Q: What does LDA give for NaAgZnCdIn2S6 in Pm, monoclinic (remark: doubtful: it includes the strain energy of another functional's geometry)?
A: The formation energy referenced to the Pm phases of NaAgCd2In2S6 and NaAgZn2In2S6 is 1.367 meV/atom.